Calculated properties

Compound & Theory & Remark & Reversible work of separation per unit interface area [J/m2] \\
\hline
Sb$_{2}$TeSe$_{2}$ (2L) & r²SCAN+rVV10 & this method failed a lab check: work of separation & 0.315 \\